PBEsol run on CsK2OCl in P4/mbm (remark: doubtful) finished: harmonic mean of the directional hole effective masses = 0.825 m₀
PBEsol run on Ta3NbO10 in Cm, +1.6% equibiaxial strain in (001) (remark: doubtful) finished: harmonic mean of the directional hole effective masses = 2.242 m₀
r2SCAN+rVV10 run on KMnCl3 in Pm-3m, -2% biaxial strain in the (111) plane (remark: doubtful) finished: harmonic mean of the directional hole effective masses = 1.137 m₀
rSCAN run on elpasolite Cs2NaYbCl6, +2.4% equibiaxial strain in (001) (remark: doubtful) finished: harmonic mean of the directional hole effective masses = 1.984 m₀
PBEsol+D3(BJ) run on CsZnP in P-6m2, -2.4% uniaxial strain parallel to [1-100] finished: harmonic mean of the directional hole effective masses = 0.264 m₀, energy relative to the unstrained structure = 4.654 meV/atom, σ_uniaxial (tensile > 0) = -2.355 GPa
AM05 run on FeSbTe in P2_1/c finished: harmonic mean of the directional hole effective masses = 0.860 m₀
PBEsol run on Cs2MgI4 in P2_1/m (remark: doubtful) finished: harmonic mean of the directional hole effective masses = 0.807 m₀
r2SCAN run on silver dicyanamide in Pnma, +1.5% equibiaxial strain in (001) (remark: doubtful) finished: harmonic mean of the directional hole effective masses = 1.191 m₀
revTPSS run on lanthanum stannate pyrochlore finished: harmonic mean of the directional hole effective masses = 1.037 m₀
r2SCAN run on La4Ti3O12 in R-3 (remark: doubtful) finished: harmonic mean of the directional hole effective masses = 1.363 m₀
revTPSS run on MgHg2Se3 in Cc finished: harmonic mean of the directional hole effective masses = 0.140 m₀
rev-vdW-DF2 run on MoSSe in Pm finished: harmonic mean of the directional hole effective masses = 0.886 m₀